Simulation summary

With r²SCAN with HSE06 band edges, we obtain for the point defect Mo_Mg in majindeite (Mg2Mo3O8) (2b position, (x, y, z) = (1/3, 2/3, 0.44), growth chemical potentials giving the defect its lowest E_form) (remark: further charges may be stable) a formation energy at the VBM for charge state 0 of 0.71 eV.

Calculations on the point defect F_O in R-diniobium pentoxide [C2/m, No. 12] (Wyckoff 4i, x = 0.15, y = 0, z = 0.51, growth conditions giving the defect its lowest formation energy) with r²SCAN with HSE06 band edges (remark: further charges may be stable) yield a formation energy at the VBM for charge state +1 of -3.17 eV.